r2SCAN+D3(BJ)-ATM gives Y2Ga2AlInN6 in #1 (P1 order with 57% unlike pairs) a ΔE relative to the P1 ordered structure (71% unlike pairs) of 0.467 meV atom⁻¹.